{"compound": "LaGaOS₂", "space_group": "Pbcm, No. 57", "method": "r2SCAN shifted to the HSE06 gap", "onset of direct absorption at 1 per μm [eV]": 3.44, "calculated onset above band gap [eV]": 0.40, "onset of direct absorption at 10 per μm [eV]": 4.05, "direct absorption at 589 nm [per μm]": 0.00, "efficiency of an ideal solar cell 0.5 μm thick by direct absorption [%]": 2.2}
{"compound": "CuRhF₅ (copper rhodium fluoride)", "space_group": "C2/c, No. 15", "method": "r2SCAN+rVV10 shifted to the HSE06 gap", "onset of direct absorption at 1 per μm [eV]": 3.45, "calculated onset above band gap [eV]": 0.10, "onset of direct absorption at 10 per μm [eV]": 3.83, "direct absorption at 589 nm [per μm]": 0.00, "efficiency of an ideal solar cell 0.5 μm thick by direct absorption [%]": 1.5}
{"compound": "Ra(OH)Br·2H₂O", "space_group": "P4/nmm, No. 129", "method": "r2SCAN+rVV10 shifted to the HSE06 gap", "onset of direct absorption at 1 per μm [eV]": 6.27, "calculated onset above band gap [eV]": 0.09, "onset of direct absorption at 10 per μm [eV]": 7.18, "direct absorption at 589 nm [per μm]": 0.00, "efficiency of an ideal solar cell 0.5 μm thick by direct absorption [%]": 0.0}
{"compound": "CsGd₂F₇ (cesium gadolinium fluoride)", "space_group": "Cmmm, No. 65", "method": "r2SCAN shifted to the HSE06 gap", "onset of direct absorption at 1 per μm [eV]": 8.85, "calculated onset above band gap [eV]": 0.22, "onset of direct absorption at 10 per μm [eV]": 9.54, "direct absorption at 589 nm [per μm]": 0.00, "efficiency of an ideal solar cell 0.5 μm thick by direct absorption [%]": 0.0}
{"compound": "C₂₄H₂₈B₂CaN₁₆O₂", "space_group": "P1̄, No. 2", "method": "r2SCAN+rVV10 shifted to the HSE06 gap", "onset of direct absorption at 1 per μm [eV]": 5.57, "calculated onset above band gap [eV]": 0.10, "onset of direct absorption at 10 per μm [eV]": 5.68, "direct absorption at 589 nm [per μm]": 0.00, "efficiency of an ideal solar cell 0.5 μm thick by direct absorption [%]": 0.0}
{"compound": "ZnNiPt₂O₆ (zinc nickel platinum oxide)", "space_group": "Cmmm, No. 65", "method": "r2SCAN+U shifted to the HSE06 gap", "onset of direct absorption at 1 per μm [eV]": 3.04, "calculated onset above band gap [eV]": 0.49, "onset of direct absorption at 10 per μm [eV]": 3.29, "direct absorption at 589 nm [per μm]": 0.00, "efficiency of an ideal solar cell 0.5 μm thick by direct absorption [%]": 4.3}
{"compound": "C₁₀H₁₃BiI₂O₂", "space_group": "C2/c, No. 15", "method": "r2SCAN shifted to the HSE06 gap with spin–orbit coupling", "onset of direct absorption at 1 per μm [eV]": 3.11, "calculated onset above band gap [eV]": 0.02, "onset of direct absorption at 10 per μm [eV]": 3.12, "direct absorption at 589 nm [per μm]": 0.00, "efficiency of an ideal solar cell 0.5 μm thick by direct absorption [%]": 3.3}
{"compound": "C₄H₁₂AlF₅N₁₀", "space_group": "Fdd2, No. 43", "method": "r2SCAN+rVV10 shifted to the HSE06 gap", "onset of direct absorption at 1 per μm [eV]": 5.86, "calculated onset above band gap [eV]": 0.13, "onset of direct absorption at 10 per μm [eV]": 5.86, "direct absorption at 589 nm [per μm]": 0.00, "efficiency of an ideal solar cell 0.5 μm thick by direct absorption [%]": 0.0}